Co (#194), decohesion at a (0001) layer of nickel atoms substituting for cobalt, Ni areal density 4.78 nm⁻², i.e. 1 per 4 in-plane primitive cells, uncharged cell, interlayer spacing 1.98 Å at the cut by RPBE on rescaled PBEsol geometries (remark: the same calculation in PBEsol missed its lab check) => E_seg per Ni atom (bulk → relaxed cleavage surface, negative values weaken cohesion) -0.07 eV, change in relaxed work of separation ΔW_sep/W_sep,0 relative to the pure crystal -1.3 %